First-principles data

Compound & Symmetry & Method & Remark & B/G & P-wave velocity V$_P$ [km s⁻¹] & Transverse sound velocity [km s⁻¹] & Average sound velocity [km s⁻¹] & Debye temperature [K] & Amorphous limit of the lattice thermal conductivity [W m⁻¹ K⁻¹] \\
\hline
Cr3NiP4 & Pm & r²SCAN & metallic, and in good metals electrons carry most of the heat & 1.06 & 6.72 & 4.34 & 4.77 & 609 & 1.6 \\